Within PBEsol ΔSCF on r2SCAN+rVV10 geometries, a Cl atom (in Cl5W; bonded to W, and to Hf of the surface; one of 2 alike) of reacted WCl6 (split into Cl5W (on Hf and O) and Cl (on Hf)) on clean monoclinic HfO<sub>2</sub>(-111) surface (coverage 0.76 per nm²) (remark: not checked against measurements; other products may be lower) is found to have a core-level Cl 2p3/2 binding-energy shift (relative to Cl bonded to W in gaseous WCl6) of -1.58 eV.